{"compound": "NbWCo10Pt2Al2", "space_group": "Imm2", "method": "PBEsol+DMFT", "calculated band gap [eV]": 0.00}
{"compound": "W3Al8", "space_group": "C2/m", "system": "(100) surface, 4.5 Å film", "method": "EV93", "calculated band gap [eV]": 0.00}
{"compound": "(110) WRu2Zn surface", "space_group": "#123", "system": "8.6 Å thick film", "method": "HISS", "calculated band gap [eV]": 0.00}
{"compound": "(101) Mg5In4Al surface", "space_group": "#123", "system": "9.4 Å thick film", "method": "HSE", "calculated band gap [eV]": 0.00}
{"compound": "(100) Sc2HfGe2 surface", "space_group": "#127", "system": "10.7 Å thick film", "method": "GGA-PBEsol", "calculated band gap [eV]": 0.00}
{"compound": "WB", "system": "film with its surfaces parallel to the (100) planes, thickness ≈ 10 Å, Mo substituted for the outermost W", "method": "HSE", "calculated band gap [eV]": 0.00}
{"compound": "(110) CaYIr surface", "space_group": "#216", "system": "21.4 Å thick film", "method": "vdW-DF-cx", "calculated band gap [eV]": 0.00}
{"compound": "NbMnAs", "space_group": "#189", "method": "HSE12s", "remark": "not the ground state", "calculated band gap [eV]": 0.00}
{"compound": "(001) BaSrGe3 surface", "space_group": "#63", "system": "4.2 Å thick film", "method": "rev-vdW-DF2", "calculated band gap [eV]": 0.00}
{"compound": "Ti2Co3Ir", "space_group": "#166", "method": "r²SCAN", "calculated band gap [eV]": 0.00}
{"compound": "EuI2", "space_group": "Pbca", "system": "(010) surface, 14.8 Å film", "method": "HSE", "calculated band gap [eV]": 3.33}
{"compound": "Pd2AgZn6", "space_group": "#189", "method": "HISS", "calculated band gap [eV]": 0.00}